{"formula": "gas-phase reaction Y(EtCp)3 + HF → Y(EtCp)2F + EtCpH", "xc": "transition-state theory on ωB97M-V//PBE0-D3(BJ)", "remark": "not checked against measurements; the reactants first form a complex; the barrier from the reactants' complex may be much higher", "log10(k_obs/s⁻¹) under pseudo-first-order conditions, 100 Pa co-reactant, 200 °C": 5.3, "log10(k_obs/s⁻¹) under pseudo-first-order conditions, 100 Pa co-reactant, 300 °C": 4.8, "log10(k_obs/s⁻¹) under pseudo-first-order conditions, 100 Pa co-reactant, 400 °C": 4.4}
{"formula": "MgCu4In", "sg": "F-43m, cubic", "case": "relaxed using the r2SCAN functional", "xc": "HSE06", "ρ₀λ figure of merit in the constant-mean-free-path approximation [×10⁻¹⁶ Ω m²]": 7.94}